| compound | space group | case | theory | remark | result |
|---|---|---|---|---|---|
| CdGa2SiAs4 | #121 | - | GGA-PBEsol | - | lowest zone-centre optic mode frequency (negative when imaginary) 57.09 cm^-1 |
| Pb2GeSn | R-3m | - | PET-OMat-S (machine-learned potential) | - | lowest zone-centre optic mode frequency (negative when imaginary) 10.64 cm^-1 |
| ZnSnO3 | #38 | on the lattice of ZnGeO3 | PBE0+SOC | - | lowest zone-centre optic mode frequency (negative when imaginary) -159.8 cm^-1 |
| Mn3N | #182 | - | GGA-PBEsol | not the ground state | lowest zone-centre optic mode frequency (negative when imaginary) 153.0 cm^-1 |
| W3Si4 | #139 | +1.12% shear strain between [110] and [001] | r²SCAN | - | lowest zone-centre optic mode frequency (negative when imaginary) 130.8 cm^-1 |
| Hf2AlSi2 | #71 | - | GGA-PBEsol | - | lowest zone-centre optic mode frequency (negative when imaginary) 91.97 cm^-1; e-ph coupling constant 0.379; average distance an electron travels between collisions at room temperature 7.466 nm |
| IrRh7 | #225 | - | LDA | - | lowest zone-centre optic mode frequency (negative when imaginary) 130.0 cm^-1 |
| CoIr3Sb4Te4 | #146 | -1.2% biaxial strain in the (0001) plane | HSE | - | lowest zone-centre optic mode frequency (negative when imaginary) 94.44 cm^-1 |
| NaInSnF6 | #149 | - | SevenNet-0 (machine-learned potential) | - | lowest zone-centre optic mode frequency (negative when imaginary) 45.64 cm^-1 |
| ZrNbCB | #123 | - | MACE-MPA-0 (machine-learned potential) | - | lowest zone-centre optic mode frequency (negative when imaginary) 160.4 cm^-1 |
| Co5Ni | #123 | on the lattice of Rh5Ni | SevenNet-0 (machine-learned potential) | - | lowest zone-centre optic mode frequency (negative when imaginary) -52.74 cm^-1 |
| InSe | C2/m | +1.5% biaxial strain in the (100) plane | PET-MAD-S 1.6+D3(BJ) (machine-learned potential) | doubtful: it relaxed to a cell whose proportions differ from the given one's by over 8% | lowest zone-centre optic mode frequency (negative when imaginary) 59.29 cm^-1 |
| AgInSe2 | R-3m | +1.5% biaxial strain in the (11-20) plane | GGA-PBEsol | - | lowest zone-centre optic mode frequency (negative when imaginary) 44.52 cm^-1 |
| YInOSe2 | #129 | - | r²SCAN | - | lowest zone-centre optic mode frequency (negative when imaginary) 26.26 cm^-1 |
| Zr2NiSi | P21/m | - | MACE-MPA-0 (machine-learned potential) | - | lowest zone-centre optic mode frequency (negative when imaginary) 90.59 cm^-1 |
| BaSrCa2O2Se2 | #156 | - | HSE | - | lowest zone-centre optic mode frequency (negative when imaginary) 52.25 cm^-1 |
| NbMn4In | F-43m | - | MACE-MPA-0 (machine-learned potential) | - | lowest zone-centre optic mode frequency (negative when imaginary) 81.47 cm^-1 |
| K2AcScSe4 | P2/m | on the lattice of K2AcYSe4 | r²SCAN | - | lowest zone-centre optic mode frequency (negative when imaginary) 55.46 cm^-1; mean clamped-ion dielectric constant 5.056; directionally averaged long-wavelength refractive index 2.248 |
| RhCu2Zn3 | P4/mmm | - | GGA-PBEsol | - | lowest zone-centre optic mode frequency (negative when imaginary) 106.7 cm^-1; basal-plane resistivity due to electron-phonon scattering at room temperature 7.245 μΩ cm; phonon-limited resistivity along the c axis at room temperature 7.365 μΩ cm; e-ph coupling constant 0.258; average distance an electron travels between collisions at room temperature 14.15 nm |
| Hg2Cd3S2Te3 | #44 | on the lattice of Hg2Zn3S2Te3 | r²SCAN | - | lowest zone-centre optic mode frequency (negative when imaginary) -29.05 cm^-1 |
| SnFCl | #129 | - | PET-OMat-S (machine-learned potential) | - | lowest zone-centre optic mode frequency (negative when imaginary) -71.98 cm^-1 |
| FeRh2In | P4/mmm | -1.5% uniaxial strain along [100] | r²SCAN | - | lowest zone-centre optic mode frequency (negative when imaginary) 132.3 cm^-1 |
| Sr2Ru4Si3Ge | #38 | at 7.5 GPa | MACE-MPA-0 (machine-learned potential) | - | lowest zone-centre optic mode frequency (negative when imaginary) 107.5 cm^-1 |
| Ba2AgAuSb2 | #7 | - | GGA-PBEsol | - | lowest zone-centre optic mode frequency (negative when imaginary) 43.97 cm^-1 |
| TiPdAg2 | Pmmn | - | EAM (force field) | - | lowest zone-centre optic mode frequency (negative when imaginary) 68.26 cm^-1 |
| LuBrI2 | #11 | +1.5% biaxial strain in the (010) plane, other dimensions held | rVV10 | - | lowest zone-centre optic mode frequency (negative when imaginary) 30.19 cm^-1 |
| wurtz-stannite CdCu2SiS4 | - | on the lattice of MnCu2SiS4 | r²SCAN | - | lowest zone-centre optic mode frequency (negative when imaginary) 47.71 cm^-1 |
| InBiTa2O8 | P-1 | +0.8% biaxial strain in the (001) plane | r²SCAN | - | lowest zone-centre optic mode frequency (negative when imaginary) 48.55 cm^-1 |
| Ti2CuAs4 | #115 | - | GGA-PBEsol | - | lowest zone-centre optic mode frequency (negative when imaginary) 85.15 cm^-1; basal-plane resistivity due to electron-phonon scattering at room temperature 28.20 μΩ cm; phonon-limited resistivity along the c axis at room temperature 86.89 μΩ cm; e-ph coupling constant 0.404; average distance an electron travels between collisions at room temperature 6.489 nm |
| NaAsSe2 | R-3m | - | PET-OMat-S (machine-learned potential) | - | lowest zone-centre optic mode frequency (negative when imaginary) 61.61 cm^-1 |
| KCl | #194 | - | HSE | - | lowest zone-centre optic mode frequency (negative when imaginary) 61.45 cm^-1 |
| B2BrI5 | Pm | at 4 GPa | PET-OMat-S+D3(BJ) (machine-learned potential) | - | lowest zone-centre optic mode frequency (negative when imaginary) 28.27 cm^-1 |